We ran DFT-r2SCAN on an H atom (neighbours In at 1.82 Å (which has 6 O), In at 2.24 Å (4 O), In at 2.26 Å (5 O); nearest O at 2.27 and 2.41 Å) at an O vacancy with one H 2.3 Å away (charge 0; as H on metal; the missing O was bonded to 3 In; the metals nearest to the vacant site are In at 1.9 Å, In at 2.1 Å, In at 2.2 Å, In at 2.9 Å and In at 3.3 Å) in amorphous In-Zn oxide (In:Zn = 5:1) (remark: not checked against measurements; a learned potential made the glass; it may ionize in a larger cell; this form is never the stable one in HSE06) and found that its ¹H Fermi contact hyperfine coupling is 94.2 MHz, its ¹H hyperfine interaction along the principal axis of weakest coupling is 91.7 MHz, its second-strongest principal hyperfine coupling to the hydrogen-1 nucleus is 92.6 MHz and its ¹H hyperfine coupling tensor principal component (largest in magnitude) is 98.3 MHz.